hydroxylated (001) face of monoclinic-phase HfO$_{2}$ bearing 7.6 bridging OH groups per square nanometer, N atom (in C4H12HfN2; bonded to 2 C and Hf) of the adsorbed product of the step O-H* + O-Hf(NMe2)3* → (O)2Hf(NMe2)2* + HNMe2 (earlier: Hf(NMe2)4 binds at O-H and loses NMe2 as HNMe2), adsorbate coverage of 0.95 per nm² by HSE06 ΔSCF on r2SCAN+rVV10 geometries (remark: its lab check passed, but had no case like this; the product may have lower forms) -> N 1s binding energy (referenced to the vacuum level of the adsorbate-free surface, calibrated to one measured line) 402.96 eV
Cl-Si(100)(2×1) with one Si-Cl bond on each dimer atom, one impact of a neutral 25 eV Ne atom, perpendicular incidence, path 1.91 Å from one Si lying 1.2 Å below the top and 0.14 Å from a second Si lying 2.5 Å below the top, slab temperature 0 K, at the time of largest force on the projectile by RPBE on r2SCAN geometries (remark: not checked against measurements; one trajectory, not a mean) -> P.E. w.r.t. the resting slab and a non-interacting projectile 16.88 eV
hydroxylated bixbyite In$_{2}$O$_{3}$(111) with 3.4 bridging OH/nm², reaction O-SnI3* + H2O → O-SnI2(OH)* + HI (co-reactant's ligand exchange; following O-H* + SnI4 → O-SnI3* + HI; the grafted Sn is bonded to one O and one OH of the surface), A = 1.78 nm² per surface cell by transition-state theory on RPBE//r2SCAN+rVV10 (remark: r2SCAN+rVV10 missed its lab check on barriers; a higher saddle may lie on the way; a lower path may exist; the barrier may be largely the molecule's release from another site) -> log10 of the reaction rate per free site in s⁻¹ from the gas at 1 Torr and 200 °C -7.0, log10 of the reaction rate per free site in s⁻¹ from the gas at 1 Torr and 300 °C -5.3, log10 of the reaction rate per free site in s⁻¹ from the gas at 1 Torr and 400 °C -4.1, log10 k (s⁻¹) for barrier crossing from the adsorbed state, 100 °C -3.6, log10 k (s⁻¹) for barrier crossing from the adsorbed state, 200 °C 0.0, log10 k (s⁻¹) for barrier crossing from the adsorbed state, 300 °C 2.3
Al$_{3}$O$_{3}$N in the amorphous state, one Kr atom, most stable location in one simulation box, center-to-nearest-atom distance in undisturbed glass: 1.56 Å, shortest contact: Kr···O 2.78 Å by r2SCAN on r2SCAN+rVV10 geometries (remark: not checked against measurements; a learned potential made the glass; bonds of the glass change) -> gas insertion energy E$_{ins}$ (w.r.t. the free gas, negative for binding) 2.60 eV
CH$_{3}$C(CH$_{3}$)N(ads) → CH$_{3}$C(CH$_{2}$)N(ads) + H(ads) on Al-terminated NiAl(100) by r2SCAN+rVV10//rev-vdW-DF2 (remark: the same calculation in rev-vdW-DF2 missed its lab check) -> reaction barrier measured from the adsorbed reactant 1.00 eV
diffusion of the W self-interstitial along the (103)[010] symmetric tilt grain boundary in C11b WSi2 by r2SCAN meta-GGA (remark: not checked against measurements) -> segregation energy referenced to the identical defect in bulk WSi$_{2}$ (negative values favor segregation) -3.30 eV
H$_{2}$O(ads) → OH(ads) + H(ads) on the Ir(100) surface by optB88-vdW//rev-vdW-DF2 (remark: not checked against measurements) -> Δ$_{r}$E for separately adsorbed species -0.43 eV
SiO2 on 4H-SiC(11-20), O atom (bonded to 1 C at 1.48 Å and 1 Si at 1.70 Å with an angle of 119°; 2.6 Å from the defect's centre; 0.9 Å into the amorphous SiO2 from the interface) at an O vacancy (charge 0; 3.1 Å into the amorphous SiO2 from the interface) in a stack by r2SCAN ΔSCF on HSE06 geometries (remark: atoms' shifts narrowly missed their lab check; one small model of the interface) -> O 1s core-level shift relative to the same atom in the defect-free structure -0.21 eV
W substituting for Cu at the (211) twin boundary in θ-CuAl2, 1.36 solute atoms per nm² by PBEsol + Landauer transport (remark: the same calculation in r2SCAN missed its lab check on pure metals' clean boundaries; may include another fault beside the boundary; may not be converged) -> solute-induced increase in specific grain boundary resistance 0.138 fΩ m², specific resistance 1.00 fΩ m², mean reflection coefficient for electrons 49.8 %, Landauer conductance per unit area 0.4958 ×10¹⁵ S/m²
pristine Pt(111), ordered monolayer of the phosphonic acid C11H25O3P (R-PO(OH)2 → RPO3H* + ½ H2, R = undecyl), molecules packed at 4.28 per nm², 2 to a cell by BEEF-vdW on rev-vdW-DF2 geometries (remark: this kind of calculation missed its lab check; such changes were mostly too negative) -> ΔΦ -1.68 eV
α-cristobalite SiO2(101) with 4.9 single silanols per nm², band of the O-H stretch of hydrogen-bonded OH bonded to Si (one mode per cell) at the reacting site after the step O-HfCl3* + H2O2 → O-HfCl2(OOH)* + HCl (earlier: HfCl4 binds at O-H and loses Cl as HCl), 1.6 nm² cell by r2SCAN+rVV10 (remark: such values missed their lab check in r2SCAN+rVV10; the product may have lower forms) -> ω$_{harm}$ 3552 cm-1, harmonic frequency of the deuterated isotopologue (D replacing H) 2588 cm-1
near-interfacial nitrogen vacancy in the Si$_{2}$N$_{2}$O/Si(001) system, 0.4 Å from interface 1 in a-Si$_{2}$N$_{2}$O, coordinated by 3 Si by TASK (remark: one site in one model; shallow levels aren't counted) -> most stable charge state over the full Si bandgap 1 e
exchange reaction PtF$_{6}$(g) + TiCl$_{4}$(g) → PtClF$_{5}$(g) + TiCl$_{3}$F(g) by PW6B95-D3(BJ)//ωB97X-D3(BJ) (remark: not checked against measurements; strong spin-orbit coupling is left out) -> enthalpic barrier at 298 K from infinitely separated reactants along the triplet reaction path -57.7 kJ mol⁻¹
diamond(111), with one H on each top C atom, after adsorbing 1.1 HF per nm², surface area of 0.88 nm² per cell by HSE06//r2SCAN+rVV10 (remark: a rebuilt layer, which a real surface needn't reach; r2SCAN+rVV10 missed its lab check on level shifts; this coverage is unstable against its neighbours, or a lower structure was missed) -> vacuum-level shift ΔE$_{vac}$ from the unmodified surface, with the slab-interior potential as reference 0.42 eV
amorphous Ga-Zn oxide (Ga:Zn = 1:5), O atom (bonded to 4 Zn; 2.21 Å from the defect) at interstitial H (charge +1; as a hydroxyl; nearest metals Zn at 2.4 Å, Zn at 2.4 Å, Zn at 2.5 Å, Zn at 2.6 Å and Zn at 2.8 Å) by LAK on r2SCAN geometries (remark: such values missed their lab check; a learned potential made the glass; includes a lasting rearrangement of the glass) -> C_Q(¹⁷O) 2.96 MHz
perovskite BaTiO3 with 2 Y for Ba and 2 Al for Ti in 8 formula units, one quasi-random cell, stress-free, space group Cm by DFT (PBEsol) (remark: not checked against measurements; its symmetry isn't settled) -> computed band-gap energy 2.20 eV
initially clean α-Al$_{2}$O$_{3}$(1-102) surface after adsorption of 6.6 HBr molecules per nm², reaction HBr(g) → HBr(surface, split or whole), surface area of 1.22 nm² per cell by rev-vdW-DF2//r2SCAN+rVV10 (remark: not checked against measurements; a rebuilt layer, which a real surface needn't reach) -> average ΔE of reaction over the coverage range from zero to the present coverage -1.55 eV, average ΔE of reaction over the coverage range from 4.1 per nm² to the present coverage -1.05 eV
anatase TiO2 [I41/amd], Y on Ti's site, net spin 1 μB at charge 0 and 0 μB at charge -1 by DD-r2SCAN (remark: the same atoms are lower as another defect; the host also self-traps holes; from an extrapolated curve; such barriers missed their lab check, and real ones can be far lower) -> hole capture barrier E$_{b}$ (classical, CCD, initial charge state q = -1) 0.01 eV, non-radiative hole-capture barrier by Marcus theory, starting from charge state -1 0.01 eV
amorphous Ga-Zn oxide (Ga:Zn = 2:1), O atom (bonded to 3 Ga at 1.86 to 1.91 Å), defect-free, quenched sample 4 by LAK on r2SCAN geometries (remark: such values missed their lab check; a learned potential made the glass) -> C_Q(¹⁷O) 3.70 MHz
the reaction SiH2I2* → SiHI2* + H* on Si-terminated NiSi2(111) precovered with 8.7 Cl per nm², 1.15 nm² cell by harmonic transition-state theory on r2SCAN+rVV10//rev-vdW-DF2 (remark: the same calculation in rev-vdW-DF2 missed its lab check on clean surfaces' barriers; the surface itself rearranges; the layer rearranges into a higher form than its reference, and a lower one may exist) -> 200 °C forward rate constant, log10(k/s⁻¹) -10.7, 300 °C forward rate constant, log10(k/s⁻¹) -6.5, 400 °C forward rate constant, log10(k/s⁻¹) -3.7, log10 of the probability of reaction per impinging gas molecule at 300 °C, provided the layer does not block it -20.4
3C-SiC [F-43m], Ga dopant on a Si site, 3C polytype, charge 0, spin 1/2, about C3v symmetry, nucleus: C with 4 Si at 1.88 to 1.89 Å, 6.31 Å from the atom with the most spin, mean of 3 alike by HSE06 hybrid DFT -> smallest-magnitude principal value of the ¹³C hyperfine tensor 0.39 MHz, intermediate-magnitude principal value of the ¹³C hyperfine tensor 0.42 MHz, principal ¹³C hyperfine coupling constant of largest magnitude 5.70 MHz, core-polarization contribution to the ¹³C isotropic hyperfine coupling constant -1.95 MHz
one Ag atom adsorbed on the Cu(111) slab with an applied equibiaxial tensile strain of 1.5% by r2SCAN+rVV10 -> d$_{min}$(adatom–Cu) at the saddle point of the lowest-energy hopping path 2.48 Å, adatom height at the transition state of the easiest hop, relative to the clean surface's outermost atom 2.03 Å, atoms-in-molecules (AIM) charge at the saddle point of the minimum-barrier hop 0.01 e, abs(μ$_{spin}$) on the adatom (Hirshfeld, easiest-hop saddle) 0.00 μB
bond cleavage in (CH3)2NNH2* to yield CH3N(CH2)NH2* and H* on Mo(110) with an acetylacetonate adlayer of 2.3 ligands nm⁻², 1.75 nm² cell, acac: acetylacetonate by harmonic transition-state theory on r2SCAN+rVV10//rev-vdW-DF2 (remark: the same calculation in rev-vdW-DF2 missed its lab check on clean surfaces' barriers; the layer has a lower arrangement that the search missed; any barrier to entering the layer is left out; may be too fast, as any rise to the separated fragments isn't counted) -> log10 of the probability of reaction per impinging gas molecule at 300 °C, provided the layer does not block it 0.0
FeF3(01-12) at its fivefold site, reaction Fe* + 3 F* + Hacac(g) → Fe vacancy + FeF2(acac)(g) + HF(g) at a top Fe atom (originally bonded to 5 F), 1.33 nm² cell by rev-vdW-DF2//r2SCAN+rVV10 (remark: r2SCAN+rVV10 missed its lab check on which materials etch) -> overall reaction energy, normalized per atom removed 3.01 eV